DFT results

formula, symmetry, functional, Fröhlich coupling constant α for electrons, electron polaron binding energy [meV], polaronic electron mass [m₀], mean polar LO phonon energy [meV]
hexagonal NdCsO2, P6_3/mmc, r²SCAN, 2.44, 134, 0.89, 53